First-principles data

Q: What does r²SCAN+U give for monoclinic Rb2Mn3O4 in C2/c, no. 15?
A: The density ρ is 4.47 g/cc and the energy relative to competing phases is -33 meV per atom.